Computed values

IrLa₃Pt (C2/m, #12), Fe_Pt, 1-in-6 replacement
functional: DFT (r2SCAN)
electronic density of states near the Fermi level (within about 0.4 eV): 0.703 states/eV per atom

rock-salt tin telluride (Fm3̄m, #225), W_Sn, 1-in-16 replacement
functional: DFT (PBEsol)
remark: doubtful: the moment doesn't fit the electron count, so bands are partly filled on this k-mesh
net spin magnetization integrated over the cell: 2.518 μB
largest on-site spin moment: 1.741 μB

Ca₂LaY (P4mm, #99), (110) facet, thickness t = 10.5 Å
functional: vdW-DF-cx
E_vac − E_F: 1.72 eV

AgInTi (C2/m, #12), (001) facet, thickness t = 9.6 Å
functional: DFT (PBEsol)
remark: doubtful: a label or description may not fit the structure that was computed
electronic density of states near the Fermi level (within about 0.2 eV): 0.757 states/eV per atom
spin polarization ratio near the Fermi energy: 1.42 %
largest on-site spin moment: 1.098 μB

Li2SrPH (Cmcm)
functional: vdW-DF-cx
cell volume per atom: 16.3 Å³ per atom

AgAl₃Pt₄Y₂ (P4̄m2, #115), Zn_Al (8-fold site), x_Zn = 16.7%
functional: DFT (r2SCAN)
lattice parameter a: 4.036 Å
c: 11.38 Å
⟨d_NN⟩ (dopant site, 8-fold coordination): 2.827 Å
volume change per atom: -0.060 %

GaInPd₉Ta (I4/mmm, #139)
functional: BEEF-vdW
electronic density of states near the Fermi level (within about 0.4 eV): 0.412 states/eV per atom

AlAs₄In₇P₄ (Pm, #6)
functional: revTPSS
calculated width of the largest electronic gap close to E_F: 0.385 eV
calculated gap between the highest occupied and lowest unoccupied levels: 0.385 eV

Hf₅Se₆Te₄ (Cm, #8), 2D sheet, 1L
functional: rVV10
E_form: -0.96 eV per atom

N₃RhSr₃ (P6₃/m, #176), (0001) facet, thickness t = 7.9 Å
functional: hybrid DFT (HSE06)
E_vac − E_F: 3.01 eV

Fr₂I₅Na₃ (C2/m, #12), (010) facet, thickness t = 4.9 Å
functional: hybrid DFT (HSE06)
remark: doubtful: it includes the strain energy of another functional's geometry
E_surf: 0.10 J m⁻²

Ag₃CuHg₂S₈Si₂ (P1, #1)
functional: PET-OMat-S (machine-learned potential)
compression modulus: 57 GPa

FeNbNi₂ (I4/mmm, #139), (100) facet, thickness t = 5.4 Å
functional: PBEsol+SOC
E_surf: 2.76 J m⁻²

Ga2Se5 (C2/m), sheet, 2 layers
functional: PET-MAD-S 1.6+D3(BJ) (machine-learned potential)
cleaving energy: 0.32 J m⁻²

Cd₂PbSeTe₂ (Cm, #8), (010) facet, thickness t = 11.3 Å
functional: hybrid DFT (HSE06)
valence band maximum below the vacuum level: 5.30 eV

HfZr3TiN5 (I4mm), O substituting for N (next to 1 Hf, 1 Ti and 4 Zr), 20% O
functional: DFT (r2SCAN)
lattice parameter a: 3.188 Å
c: 22.73 Å
⟨d_NN⟩ (dopant site, 6-fold coordination): 2.287 Å
volume change per atom: 0.117 %

AsGa₄PSb₂ (Pmm2, #25), Ga_P×, 32 atoms per supercell
functional: vdW-DF2
remark: doubtful
net spin magnetization integrated over the cell: 0.287 μB
largest on-site spin moment: 0.034 μB

SrSbS2I (P21/m), (110) surface, 16.8 Å film
functional: DFT (PBEsol)
CBM depth below vacuum: 4.04 eV

InSbSe (Cm, #8)
functional: HSE06+D3
calculated energy gap: 1.53 eV

chalcopyrite Sb₂SiZn, (110) facet, thickness t = 12.8 Å
functional: DFT (r2SCAN)
mean nearest-neighbour distance: 2.580 Å
slab thickness between the outermost nuclei: 11.62 Å
separation of the closest pair of atoms: 2.485 Å

CoSSe (P2₁3, #198), (001) facet, thickness t = 5.6 Å
functional: hybrid DFT (HSE06)
largest on-site spin moment: 1.099 μB

FeNiPt₂ (I4̄m2, #119), (100) facet, thickness t = 9.3 Å
functional: hybrid DFT (HSE06)
electronic density of states near the Fermi level (within about 0.2 eV): 0.316 states/eV per atom
spin polarization ratio near the Fermi energy: -22.26 %
largest on-site spin moment: 3.683 μB

BaSr2S3 (P-3m1), neutral Sr vacancy, 24-atom cell, from the pure elements
functional: PET-OMat-S (machine-learned potential)
formation energy: 7.13 eV

HfMoNb₂ (P4/mmm, #123), (110) facet, thickness t = 6.8 Å
functional: DFT (r2SCAN)
calculated energy gap: 0.00 eV